Simulation summary

formula; space group; case; theory; directionally averaged lattice thermal conductivity κL at 300 K from the r2SCAN phonon BTE [W m⁻¹ K⁻¹]; lowest principal lattice thermal conductivity at 300 K from the phonon Boltzmann equation with r2SCAN force constants [W m⁻¹ K⁻¹]; ratio of largest to smallest principal lattice thermal conductivity at 300 K from the phonon Boltzmann equation at the r²SCAN level; mean relative phonon linewidth at 300 K (BTE, r2SCAN) [%]; relative coherence contribution to the lattice thermal conductivity at 300 K (BTE, r2SCAN) [%]; r2SCAN lattice thermal conductivity at 300 K for a grain size of 20 nm [W m⁻¹ K⁻¹]
ordered KTa0.5Nb0.5O3; R3m, No. 160; temperature: 300, grain: 20; Boltzmann equation in r²SCAN; 8.37; 8.18; 1.03; 1.7; 6; 4.9